Computed values

[DD-PBE0 + transition-state theory with r2SCAN prefactors] H_i defect in amorphous Ga-Zn oxide, cation ratio Ga:Zn = 1:5, 150-atom model no. 2 (remark: a learned potential made the glass; the activation energy is too high, to judge by measurements): activation energy of the defect's diffusivity at charge +1, 100 to 400 °C = 1.29 eV, log10 of the pre-exponential factor of the diffusion coefficient in cm²/s, q = +1, from 100 to 400 °C = -1.2
[HISS + transition-state theory with r2SCAN prefactors] interstitial H in amorphous In-Ga-Zn oxide (In:Ga:Zn = 1:1:4), 156-atom sample no. 3 (remark: a learned potential made the glass; the activation energy is too high, to judge by measurements): activation energy of the defect's diffusivity at charge +1, 100 to 400 °C = 1.21 eV, log10 of the pre-exponential factor of the diffusion coefficient in cm²/s, q = +1, from 100 to 400 °C = -1.7
[r2SCAN + transition-state theory] missing oxygen atom in amorphous In-Ga-Zn oxide with In, Ga and Zn in the atomic ratio 2:1:3, 162-atom model no. 3 (remark: a learned potential made the glass; not checked against measurements; a lower path may be missing): activation energy of the defect's diffusivity at charge +2, 100 to 400 °C = 1.32 eV, log10 of the pre-exponential factor of the diffusion coefficient in cm²/s, q = +2, from 100 to 400 °C = -1.0
[HISS + transition-state theory with r2SCAN prefactors] missing oxygen atom in amorphous In-Ga-Zn oxide with In, Ga and Zn in the atomic ratio 2:1:1, 171-atom model no. 1 (remark: a learned potential made the glass; not checked against measurements; corrected for the glass's own relaxation): activation energy of the defect's diffusivity at charge +2, 100 to 400 °C = 1.74 eV, log10 of the pre-exponential factor of the diffusion coefficient in cm²/s, q = +2, from 100 to 400 °C = -0.1